{"compound": "PdNi3Ti2HfAs4", "space_group": "Pm, no. 6", "method": "r2SCAN", "mean Bader charge (Hf) [e]": 1.63, "mean Bader charge (Ti) [e]": 1.45, "mean Bader charge (Ni) [e]": -0.16, "mean Bader charge (Pd) [e]": -0.47, "mean Bader charge (As) [e]": -0.90}
{"compound": "SnCs2Se4", "space_group": "C2/m, no. 12", "method": "r²SCAN+rVV10", "mean Bader charge (Cs) [e]": 0.81, "mean Bader charge (Sn) [e]": 1.24, "mean Bader charge (Se) [e]": -0.71}
{"compound": "Zn3Au9Sr", "space_group": "C2/m, no. 12", "method": "r2SCAN", "mean Bader charge (Sr) [e]": 1.48, "mean Bader charge (Au) [e]": -0.36, "mean Bader charge (Zn) [e]": 0.58}
{"compound": "C10H12N2O2", "space_group": "P21", "method": "r²SCAN+rVV10", "mean Bader charge (C) [e]": 0.42, "mean Bader charge (H) [e]": 0.05, "mean Bader charge (O) [e]": -1.16, "mean Bader charge (N) [e]": -1.26}